DFT results

Within r2SCAN-L, GaCoSrO₆ in P3̄1c, #163 is found to have an electronic density of states near the Fermi level (within about 0.4 eV) of 0.569 states/eV per atom, a spin polarisation near the Fermi level of -97.99 % and a highest spin moment of any atom of 1.250 Bohr magnetons.
Within revM06, Ag₂MgGeTe₄ in I4̄2m, #121 is found to have a theoretical minimum direct band gap of 2.220 eV.